Crystal; Space group; System; Method; Remark; Result
La2NiS; Cmcm, no. 63; (001)-oriented surface, film thickness 4.1 Å; r2SCAN; -; vacuum work function 2.5 eV
At4CdSn; P21/m, no. 11; -; r2SCAN; -; orientationally averaged effective hole mass (harmonic average) 0.683 m_e
LaAlGe (lanthanum aluminum germanide); P63/mmc, no. 194; La-site Sr (site 1 of 2), 1/12 substitution; HSE06; -; energy of substitution 0.9 eV
CaZrV2O8; I-4m2; (100) surface, 7.0 Å film; r2SCAN; -; ionization potential 7.8 eV
geikielite (magnesium titanate); -; (10-11)-oriented surface, film thickness 12.5 Å; HISS; -; ionization potential 7.9 eV
Br3KSr; Cmcm, no. 63; (100)-oriented surface, film thickness 8.8 Å; HISS+SOC; -; ionization potential 7.3 eV
AsGa8NP4Sb2; Cm, no. 8; -; r2SCAN; -; "average distance d_avg from As to the 4 nearest atoms 2.486 Å; average distance d_avg from N to the 4 nearest atoms 2.114 Å"
titanite-type CaGe2O5; C2/c, no. 15; Ge-site Mg (6-fold site), 1/8 substitution; r²SCAN+rVV10; -; "net spin magnetic moment per cell 2 μB; largest atomic spin magnetic moment 0.711 μB"
B3Mo5; Fmmm, no. 69; B-site Ga (10-fold site), 1/12 substitution; r²SCAN+SOC; -; energy of substitution 0.7 eV
FeNaP; P4/nmm, no. 129; -; PET-OMat-S (machine-learned potential); -; "elastic stiffness coefficient c44 31.09 GPa; Poisson's ratio νH in the Hill approximation 0.211; vL (polycrystal) 5.243 km/s; transverse wave speed cT in a polycrystalline solid 3.173 km/s; Debye temperature (elastic) 413.3 K"
Li2NiO3; C2/m, no. 12; (010)-oriented surface, film thickness 12.6 Å; r2SCAN; doubtful; ionization potential 5.9 eV
Pd3V; Pm-3m, no. 221; vanadium-site Ti, 1/8 substitution; PBEsol+DMFT; -; "maximum PM-phase persistent d-shell moment 1.697 μB; largest instantaneous d-shell magnetic moment 2.408 μB"
MnFePtNi9; Amm2; -; PBEsol; -; enthalpy of formation -0.1 eV atom⁻¹
Cu7Si; Fm-3m; neutral Cu vacancy (next to 10 Cu and 2 Si), 32-atom cell, Si-rich; r2SCAN; -; formation energy 0.9 eV
Cu2ZnGeTe4; I-4; Re substituting for Cu (site 2 of 2), 1 in 8; r2SCAN; -; "unit-cell edge length a 6.058 Å; c 12.06 Å; average distance from the dopant site to its 4 nearest neighbors 2.541 Å; lattice volume change on a per-atom basis 1.729 %"
RhSn2; I4/mcm; As substituting for Sn, 6.25% As; PBEsol; -; DOS near EF (about ±0.4 eV) 0.394 states/eV per atom
As3Cd3Pb2Sb3Sn; Cm, no. 8; -; PET-OMat-S (machine-learned potential); -; "G_VRH 12.07 GPa; polycrystalline Young's modulus (Hill) 32.42 GPa; highest zone-center phonon frequency of the computed cell 203.5 cm⁻¹; formation energy referenced to the R3m phases of CdSnAsSb and CdPbAsSb -1.516 meV/atom; Poisson's ratio νH in the Hill approximation 0.343; vL (polycrystal) 2.904 km/s"
K2Te3 (potassium tritelluride); Pnma, no. 62; K-site Cs, 1/24 substitution; PET-OMAD-S (machine-learned potential); doubtful: it relaxed to a cell whose proportions differ from the given one's by over 8%; energy of substitution 0.0 eV
Au8Ga2Sc; P-1, no. 2; (010)-oriented surface, film thickness 9.8 Å; PBEsol; -; "average distance from each atom to its closest neighbor 2.649 Å; slab thickness between the outermost nuclei 8.502 Å; shortest interatomic contact 2.537 Å"
Co3CuNi4; P2/m, no. 10; -; r2SCAN; doubtful: it includes the strain energy of another functional's geometry; enthalpy of formation 0.0 eV atom⁻¹
B2 RuV; -; vanadium-site Ca, x_Ca = 6.25%; HSE06; -; DOS near EF (about ±0.4 eV) 0.855 states/eV per atom
simple cubic polonium; -; (111)-oriented surface, film thickness 11.4 Å; HSE06; doubtful; vacuum work function 5.3 eV
AlW4; I4/m; -; WC; -; DOS near EF (about ±0.4 eV) 0.492 states/eV per atom
Ag2AsS4Tl; I222, no. 23; (010)-oriented surface, film thickness 10.1 Å; HISS; -; E_vac − E_CBM 3.8 eV
ordered Hf0.5Zr0.5S3; Pm, no. 6; -; GLLB-SC; -; average electron effective mass 0.75 m_e
Sc2Te3; R-3; (11-20) surface, 14.1 Å film; PBEsol; -; surface energy per unit area 0.6 J/m²
AsCdHK2; P21/m, no. 11; neutral H vacancy, 30-atom simulation cell; HSE06; -; "average outward movement of the atoms coordinating the defect site -0.007 Å; largest displacement magnitude among host-lattice atoms 0.067 Å"
AgCu; R-3m, no. 166; -; EAM (force field); -; volume 15 Å³/atom
Cu2NbZn3; P4/mmm, no. 123; Zn-site Sn (14-fold site), 1/12 substitution; PET-MAD-S 1.6 (machine-learned potential); -; energy of substitution 0.8 eV
Ga2La4Ru; P1, no. 1; neutral Ru-on-La antisite defect (site 4 of 8), 28-atom simulation cell; PBEsol; doubtful: a reported test of magnetic order or of stability may not show what is said of it; DOS near EF (about ±0.4 eV) 0.900 states/eV per atom
Al3InP2Sb2; Cmm2, no. 35; neutral Al-on-In antisite defect, vs. pure elements, 32 atoms/cell; r²SCAN+rVV10; doubtful: it includes the strain energy of another functional's geometry; formation energy -0.4 eV
BiBrClO8Sb4Y; I4mm, no. 107; -; r2SCAN; -; "calculated density 6.543 g/cm³; average distance from each atom to its closest neighbor 2.342 Å; unit-cell edge length a 5.390 Å; c 17.96 Å; average distance d_avg from Bi to the 8 nearest atoms 2.428 Å; average distance d_avg from Y to the 8 nearest atoms 2.369 Å"